Computed values

r2SCAN gives the (001) surface of YP (Fm-3m) (22.4 Å film) (remark: doubtful: it includes the strain energy of another functional's geometry) a surface energy of 0.78 J/m2.

PBE gives a sheet of BAs (P-6m2) (4 layers) (remark: doubtful) an electron affinity of 4.46 eV.

PBE predicts that the (100) surface of orthorhombic Ge2 Si4 W3 (Fmm2) (6.9-Å-thick slab) has a surface energy of 2.01 J/m2.

PBEsol gives a neutral native La interstitial in hexagonal lanthanum sesquioxide (30-atom simulation cell) (remark: doubtful: the moment doesn't fit the electron count, so bands are partly filled on this k-mesh) a net spin moment of the cell of 0.626 μB and a largest spin moment on one atom of 0.133 μB.

PBEsol gives the (100) surface of tetragonal As2 In3 Sb1 (I-4m2) (6.6-Å-thick slab) a surface energy of 0.53 J/m2.

revPBE+D3(BJ) gives a sheet of 6H-cadmium diiodide (P-3m1) (4-layer-thick film) an ionization potential of 6.24 eV.

WC gives rhombohedral Co3 Ge2 S1 Se1 (R3m) a formation energy of -0.21 eV/atom.

r2SCAN+rVV10 predicts that a sheet of 3R-molybdenum(IV) selenide (R3m) (1 layer thick) has an electron affinity of 3.87 eV.